Formula & Functional & Result \\
\hline
PdCoO2(01-15) deposited on LaRh(010) & r2SCAN+rVV10 & work per unit area to separate the interface into two free surfaces 2.91 J/m^2; shortest film–substrate distance 1.96 angstrom; contact potential Vc 1.50 eV \\
Ama2 Sr2SnS4(100) on P42/nmc ZrO2(100) & r2SCAN+rVV10 with HSE06 band edges & barrier height for holes going from Sr2SnS4 to ZrO2 1.07 eV; barrier height for electrons going from ZrO2 to Sr2SnS4 -1.03 eV \\
Fm-3m HfB12(110) on F-43m CdSe(110) & r2SCAN+rVV10 & shortest film–substrate distance 2.06 angstrom; interfacial dipole 0.28 eV \\
NiAl(110) on top of La-terminated La2SiO5(010) & r2SCAN+rVV10 with HSE06 band edges & electron barrier height 2.13 eV \\